Simulation summary

vacuum-separated ZrO2 (001) slab containing 6 cation planes and constructed from the antipolar orthorhombic structure (space group Pbca), bare surfaces, (hkl) referred to 10.1 × 5.3 × 5.1 Å, 1 Al-for-Zr substitution and 1 H interstitial per 53 Å² cell, dopants in the outermost cation layer
functional: r²SCAN+rVV10
remark: not checked against measurements
dissolution energy of aluminium from α-alumina and H2O, with monoclinic ZrO2 as by-product: -0.824 eV per Al
change in vacuum-level offset upon doping (face nearer the dopants minus far face): 0.00 eV